Simulation summary

orthorhombic CoNi (Pmma, #51), under 20 GPa pressure
functional: r2SCAN
incompressibility: 313 GPa

tetragonal Pd3Co3Pt2Ni2 (P4mm, #99)
functional: PBEsol
net magnetization: 0.87 μ_B/atom

triclinic C4N5O3 (P-1, #2), under 4.5 GPa pressure
functional: r2SCAN+D4
electronic density of states near the Fermi level (within about 0.4 eV): 0.191 states/eV per atom

cubic Cr3Pd (Pm-3n, #223)
functional: PBEsol
incompressibility: 261 GPa

monoclinic Cd3Mg2STe4 (Cm, #8)
functional: PBEsol+D3(BJ)
remark: doubtful
reciprocal of the direction-averaged inverse hole effective mass: 0.276 m_0

tetragonal Sr2HfNiO6 (P4/mmm, #123), (110)-plane biaxial strain: -2.25%, cell clamped out of plane
functional: r2SCAN
remark: doubtful: the average over energy may be far from the value at the Fermi level itself, and can even change the other way
electronic density of states near the Fermi level (within about 0.2 eV): 0.407 states/eV per atom

Y5AsSe4 (Immm), on the lattice of Sc5AsSe4
functional: PBEsol
electronic density of states near the Fermi level (within about 0.2 eV): 0.349 states/eV per atom

tetragonal V2MoNi (P4/mmm, #123), under 3 GPa pressure
functional: LDA
electronic density of states near the Fermi level (within about 0.2 eV): 1.270 states/eV per atom

Ga3BN2P2 (P3m1)
functional: vdW-DF2
electronic density of states near the Fermi level (within about 0.2 eV): 0.061 states/eV per atom

monoclinic Li3AuZn (C2/c, #15)
functional: PET-OMat-S (machine-learned potential)
cell volume per atom: 15.3 Å³/atom

Cs2CdSbH (P21/m)
functional: r2SCAN
ΔEf: -0.44 eV/atom

monoclinic As2S5 (C2/m, #12)
functional: r2SCAN+D3(BJ)
remark: doubtful: it includes the strain energy of another functional's geometry
ΔEf: -0.06 eV/atom
experiment: As2S5 (amorphous): formation enthalpy -34.76 kcal/mol, or -0.2153 eV/atom (298 K)

trigonal Co7Pd2 (P-31m, #162)
functional: EAM (force field)
C44: 50.48 GPa
Poisson's ratio (Voigt–Reuss–Hill average): 0.353
polycrystalline longitudinal sound velocity: 5.137 km s⁻¹
polycrystalline shear wave velocity: 2.449 km s⁻¹
θD from the mean sound velocity: 356.6 K

Li4HfS4 (I-42m)
functional: r2SCAN
lowest q = 0 optical phonon frequency ν_opt (minus sign if imaginary): 119.7 1/cm

hexagonal Ni3Sn (P63/mmc, #194)
functional: PBEsol
electronic density of states near the Fermi level (within about 0.2 eV): 0.579 states/eV per atom

Sn2H7N3O2 (P-1)
functional: optB86b-vdW
electron effective mass m*: 1.14 m_0

orthorhombic MnFe6Pt (Pmm2, #25)
functional: r2SCAN
net magnetization: 2.57 μ_B/atom

triclinic Ba4Cu2Au (P-1, #2), chemically ordered, C2/m
functional: r2SCAN+D4
electronic density of states near the Fermi level (within about 0.4 eV): 0.769 states/eV per atom

tetragonal Ba4Zr3TiO12 (P4/mmm, #123)
functional: r2SCAN
cell volume per atom: 14.4 Å³/atom

monoclinic KNa2Au3AsP (Cm, #8), chemically ordered, Cm
functional: PBEsol
total-energy difference E − E(ordered R3m): 0.360 meV atom⁻¹

tetragonal Ba4SnBr10 (I4/m, #87)
functional: M06-SX
calculated lowest direct band-gap energy E_dir: 4.827 eV

orthorhombic RhNi3 (Pmmn, #59)
functional: PBEsol
remark: without LO-TO splitting
highest optical phonon frequency at Γ: 284 1/cm

tetragonal Pb4Hf3O10 (I4/mmm, #139)
functional: PBEsol
cell volume per atom: 14.4 Å³/atom

orthorhombic Sc3ZnC (Cmcm, #63)
functional: PBEsol
ΔEf: -0.41 eV/atom